[vdW-DF-cx] Ga4BAs3Sb2 [Cm]: theoretical lowest direct band-gap energy E_dir = 0.347 eV
[DD-PBE0] AlB₄N₅ [R3m], biaxially strained by +1% in the (0001) plane: theoretical lowest direct band-gap energy E_dir = 6.029 eV